Computed values

When a surface Hf atom (bonded to 6 O, and to Cl of the adsorbate; 1.8 Å below the adsorbate-free surface's top heavy atom; one of 2 alike) beside intact adsorbed GaCl3 on hydroxylated m-HfO2(-111) slab with 2.3 singly coordinated and 2.3 bridge-bonded OH groups per nm² of surface (coverage 0.76 per nm²) is calculated with PBEsol ΔSCF on r²SCAN+rVV10 geometries (remark: its lab check passed, but had no case like this; less sure for a transition metal in a compound), the ΔEB(Hf 4f7/2) relative to the substrate line is 0.07 eV.